Calculated properties

According to DFT-r2SCAN, Au at the Σ9 (114)[1-10] symmetric tilt grain boundary in bcc Mo (substituting for Mo 2.1 Å from the boundary plane, one solute atom per 0.84 nm²) (remark: this method missed its lab check) has an E_seg relative to a substitutional site in bulk Mo (negative if bound) of -0.77 eV.